Computed values

sodium lithium hafnium oxide (Na5Li3HfO6) (R3)
functional: LDA
calculated band gap: 3.07 eV

SnGe2STe2 (Cm), (0 1 0) surface, 6.3 Å thick film
functional: PBE
calculated band gap: 0.56 eV